* Ag$_4$Zn$_2$Sn$_2$SOTe$_6$ (Cm): MACE-MPA-0 (machine-learned potential) E$_f$ -0.33 eV atom⁻¹
* Ga$_2$ScAl$_3$N$_4$P$_2$ (Cm), -1% biaxial strain in the (001) plane: HSE06 calculated smallest valence-to-conduction band gap at the same k-point 0.779 eV, strain energy 2.270 meV atom⁻¹, mean in-plane normal stress in the tension-positive convention -2.411 GPa
* GeSi$_4$C$_5$ (P3m1), on the lattice of SnSi4C5: GW (G0W0@r2SCAN) calculated smallest valence-to-conduction band gap at the same k-point 4.063 eV
* MnRu2Li (R-3m), at 12 GPa: TASK magnetization M 0.00 μB/atom
* In5P3Sb2 (Imm2), +4.5% biaxial strain in the (001) plane: PET-MAD-S 1.6 (machine-learned potential) strain energy 23.81 meV atom⁻¹, mean in-plane normal stress in the tension-positive convention 2.815 GPa
* LiCrSe2 (R-3m): WC max. atomic spin moment m$_s$ 2.781 μ_B, hole conductivity effective mass (directional harmonic mean) 1.879 m_e
* Be$_8$HfTi$_3$ (Fmmm), on the lattice of Be8HfZr3: HSE06 electronic DOS in a window of about ±0.4 eV centered on the Fermi energy 0.518 states/eV per atom
* In3Al3Sb2As4 (P3m1): MS1 hole conductivity effective mass (directional harmonic mean) 0.139 m_e, median energy of optical excitations 3.901 eV
* CSe$_2$ (Pbcn): HSE06 calculated band-gap energy 2.74 eV
* Lu3SiN (Cmcm): PBEsol volume 18.4 Å^3/atom
* CuFe2Se4 (C2/m): LDA (remark: doubtful: it includes the strain energy of another functional's geometry) E$_f$ -0.16 eV atom⁻¹
* Na$_2$NiH$_4$ (I4/mmm): PBEsol volume 9.6 Å^3/atom
* CaCdCu4O6 (Pmm2): PBEsol volume 11.9 Å^3/atom
* LuRu (Pm$\bar{3}$m): r2SCAN second-order elastic constant C$_{44}$ 46.73 GPa, Poisson's ratio ν$_H$ in the Hill approximation 0.318, polycrystalline longitudinal elastic wave velocity v$_l$ 4.120 km s⁻¹, polycrystalline transverse sound velocity 2.129 km s⁻¹, Debye temperature from elastic constants 269.3 K
* In$_5$GaP$_4$Sb$_2$ (Cm): HSE12s calculated band-gap energy 0.47 eV
* FeCSi (C2/m), spins ferromagnetic: optB86b-vdW calculated band-gap energy 0.00 eV